Simulation summary

A substitutional titanium impurity at the magnesium site neighboring a substitutional nitrogen impurity at the oxygen site (Ti_Mg–N_O) in rock-salt magnesium oxide (charge -1, spin 1, about C2 symmetry, nucleus: O with 5 Mg at 2.02 to 2.14 Å and 1 Ti at 2.20 Å, 2.2 Å from the atom with the most spin, mean of 2 alike) was studied in HSE06, where its isotropic hyperfine parameter a for ¹⁷O equals 0.80 MHz, its ¹⁷O anisotropic HFCC A_aniso (A∥ = A_iso + 2A_aniso) equals 1.36 MHz, its CQ(¹⁷O) equals 0.18 MHz, its EFG asymmetry parameter η equals 0.81, its spin-up minus spin-down electron count in the atom's Voronoi cell equals 0.048 electrons and its integrated p spin density inside the atomic PAW sphere equals 0.011 electrons.

the gas-phase ion-pair formation e⁻ + CoCp(CO)(py) → Co(CO)(py)⁺ + Cp⁻ + e⁻ (py: pyridine) was studied in ωB97M-V//ωB97X-D3(BJ) (remark: not checked against measurements; the double hybrid and the other functionals disagree; a ground state's spin is unsure), where its thermodynamic threshold energy at 0 K equals 6.50 eV.

Within LAK on r2SCAN geometries, a Ga atom (neighbours O at 1.84, 1.86 and 1.92 Å; H at 1.57 Å; nearest metal Ga at 3.25 Å; 1.57 Å from the defect) at an O vacancy holding one H (charge 0; as H on metal; the missing O was bonded to 3 In and 1 Ga; nearest metals Ga at 2.1 Å, In at 2.5 Å, In at 2.7 Å, In at 3.2 Å and In at 3.2 Å) in amorphous InGaO_x (In/Ga = 1/1) (remark: not checked against measurements; a learned potential made the glass; the isotropic part lacks core polarization; this form is never the stable one in HSE06) is found to have a ⁶⁹Ga isotropic hyperfine coupling constant of 123 MHz, a smallest-magnitude principal component of the ⁶⁹Ga HFC tensor of 115 MHz, a ⁶⁹Ga hyperfine principal value (intermediate in magnitude) of 116 MHz and a ⁶⁹Ga hyperfine principal value (largest in magnitude) of 137 MHz.

Within HSE06 ΔSCF on r2SCAN geometries, an In atom (with a share of the trapped electrons; neighbours O at 2.10, 2.29, 2.37 and 2.45 Å; H at 2.22 Å; nearest metal Ga at 2.71 Å; 1.76 Å from the defect) at an O vacancy with one H 2.8 Å away (charge -1; as H on metal; the missing O was bonded to 2 In and 2 Ga; the metals nearest to the vacant site are In at 1.8 Å, Ga at 1.9 Å, In at 2.2 Å, Ga at 2.5 Å and Ga at 3.6 Å) in amorphous In-Ga oxide (In:Ga = 2:1) (remark: not checked against measurements; a learned potential made the glass; metals trap two of the electrons, and in HSE06 such forms are almost never as stable as charge +1; includes a lasting rearrangement of the glass; without the cell's charged background, about 0.2 eV higher per unit of positive charge) is found to have a ΔEB(In 3d) with respect to the pristine-film In average of -0.17 eV.

Within r²SCAN, substitutional Si at the Ti site of the Σ5 (210)[001] CSL symmetric tilt boundary in rock-salt TiN (solute concentration at the boundary of 1 atom/0.80 nm²) (remark: not checked against measurements; the solute relaxes over 1 Å off that site) is found to have a min E_seg vs. substitutional solute in bulk TiN (E_seg < 0: segregation favored) of -0.93 eV.

Within r2SCAN+rVV10, a surface O atom (bonded to 4 La; 0.6 Å below the adsorbate-free surface's top heavy atom) beside intact adsorbed pyridine on unfunctionalized (0001) face of hexagonal La2O3 (surface coverage 0.83 nm⁻²) is found to have a shortest O–La bond length of 2.34 Å and a longest O–La bond of 2.93 Å.

Within r²SCAN, F on O's site next to interstitial H in α-quartz SiO2 in P3221 (net spin 0 μB at charge +2 and 1 μB at charge +1, in a metastable form at charge +1) (remark: one charge is never the lowest (negative U); the pair isn't bound at some charges; this method missed its lab check) is found to have a (2+/1+) double donor level above the valence band of 3.87 eV and a (2+/1+) double donor level below the conduction band of 2.74 eV.

Within r²SCAN, Ag at the Σ3 (111)[1-10] symmetric tilt grain boundary in fcc Rh (most stable site, one solute atom per 0.75 nm²) is found to have a distance between the silver solute and its closest rhodium neighbor of 2.72 Å, a Bader charge on the Ag solute atom of 0.05 e and a silver solute atomic volume from Voronoi analysis of 14.4 Å³.